{"compound": "Bi2Sb4SeTe8", "space_group": "Cm, No. 8", "system": "+2.4% isotropic strain within the (001) plane", "method": "TPSSh", "theoretical band gap [eV]": 0.5}
{"compound": "MnCo2Ni9", "space_group": "P4/mmm, No. 123", "method": "DFT (PBEsol)", "formation energy [eV per atom]": 0.0}
{"compound": "Ti2Te", "space_group": "P6_3/mmc, No. 194", "method": "r2SCAN meta-GGA", "density of states within about 0.2 eV of the Fermi level [states/eV per atom]": 0.714, "shear modulus (Hill average) [GPa]": 57.53, "Young's modulus (Hill average) [GPa]": 144.4, "elastic constant C11 [GPa]": 143.4, "elastic constant C12 [GPa]": 54.57, "elastic constant C13 [GPa]": 73.77}
{"compound": "CdZn2BiSb", "space_group": "P-3m1, No. 164", "system": "-1.5% isotropic strain within the (0001) plane", "method": "DFT (PBEsol)", "volume [Å³ per atom]": 24}
{"compound": "Mo2As2P", "space_group": "Cm, No. 8", "method": "revTPSS", "remark": "doubtful: it includes the strain energy of another functional's geometry", "formation energy [eV per atom]": -0.3}
{"compound": "Pb3Si3N8", "space_group": "P-6, No. 174", "method": "PET-OMAD-S (machine-learned potential)", "bulk modulus [GPa]": 113}
{"compound": "ordered Mg0.5Cd0.5Cl", "space_group": "P6_3/mmc, No. 194", "method": "optB86b-vdW", "remark": "without LO-TO splitting", "highest zone-center phonon [cm⁻¹]": 407}
{"compound": "TiVF6", "space_group": "I4/mmm, No. 139", "method": "r2SCAN meta-GGA", "formation energy [eV per atom]": -3.5}